Calculated properties

## gaseous IF7, name: iodine heptafluoride
binary-encounter-Bethe (BEB) theory on Hartree-Fock orbitals with an ωB97M-V threshold results
remark: not checked against measurements
peak total electron-impact ionization cross section: 9.35 Å²
electron energy at the peak of the ionization cross section: 128 eV

## gaseous AlBr3(thf), name: tribromo(tetrahydrofuran)aluminium
binary-encounter-Bethe (BEB) theory on Hartree-Fock orbitals with an ωB97M-V threshold results
remark: not checked against measurements
peak total electron-impact ionization cross section: 24.7 Å²
electron energy at the peak of the ionization cross section: 69 eV

## gaseous TiF4(OMe2), name: (dimethyl ether)tetrafluorotitanium
binary-encounter-Bethe (BEB) theory on Hartree-Fock orbitals with an ωB97M-V threshold results
remark: not checked against measurements; Hartree-Fock's electronic state may differ from DFT's
peak total electron-impact ionization cross section: 12.8 Å²
electron energy at the peak of the ionization cross section: 106 eV

## gaseous RhOCl2, name: dichlorooxorhodium
binary-encounter-Bethe (BEB) theory on Hartree-Fock orbitals with an ωB97M-V threshold results
remark: not checked against measurements; Hartree-Fock's electronic state may differ from DFT's
peak total electron-impact ionization cross section: 11.0 Å²
electron energy at the peak of the ionization cross section: 82 eV

## gaseous SiH2(OH)2, name: dihydroxysilane
binary-encounter-Bethe (BEB) theory on Hartree-Fock orbitals with an ωB97M-V threshold results
remark: not checked against measurements
peak total electron-impact ionization cross section: 6.77 Å²
electron energy at the peak of the ionization cross section: 85 eV

## gaseous Si5H12, name: neopentasilane
binary-encounter-Bethe (BEB) theory on Hartree-Fock orbitals with an ωB97M-V threshold results
remark: not checked against measurements
peak total electron-impact ionization cross section: 21.4 Å²
electron energy at the peak of the ionization cross section: 58 eV

## gaseous Mo(EtCp)(CO)2, name: dicarbonyl(ethylcyclopentadienyl)molybdenum
binary-encounter-Bethe (BEB) theory on Hartree-Fock orbitals with an ωB97M-V threshold results
remark: not checked against measurements; its ionization threshold is unsure; Hartree-Fock's electronic state may differ from DFT's
peak total electron-impact ionization cross section: 26.1 Å²
electron energy at the peak of the ionization cross section: 78 eV

## gaseous SiMe3(OH), name: hydroxytrimethylsilane
binary-encounter-Bethe (BEB) theory on Hartree-Fock orbitals with an ωB97M-V threshold results
remark: not checked against measurements
peak total electron-impact ionization cross section: 13.3 Å²
electron energy at the peak of the ionization cross section: 76 eV

## gaseous MnF, name: manganese monofluoride
binary-encounter-Bethe (BEB) theory on Hartree-Fock orbitals with an ωB97M-V threshold results
remark: not checked against measurements; Hartree-Fock's electronic state may differ from DFT's
peak total electron-impact ionization cross section: 4.42 Å²
electron energy at the peak of the ionization cross section: 92 eV

## gaseous AlH3(OMe2), name: (dimethyl ether)trihydridoaluminium
binary-encounter-Bethe (BEB) theory on Hartree-Fock orbitals with an ωB97M-V threshold results
remark: not checked against measurements
peak total electron-impact ionization cross section: 11.4 Å²
electron energy at the peak of the ionization cross section: 70 eV

## gaseous CoMe(CO)4, name: tetracarbonyl(methyl)cobalt
binary-encounter-Bethe (BEB) theory on Hartree-Fock orbitals with an ωB97M-V threshold results
remark: not checked against measurements; its ionization threshold is unsure; Hartree-Fock's electronic state may differ from DFT's
peak total electron-impact ionization cross section: 15.5 Å²
electron energy at the peak of the ionization cross section: 102 eV

## gaseous IMe, name: 1,3-dimethylimidazol-2-ylidene
binary-encounter-Bethe (BEB) theory on Hartree-Fock orbitals with an ωB97M-V threshold results
peak total electron-impact ionization cross section: 15.1 Å²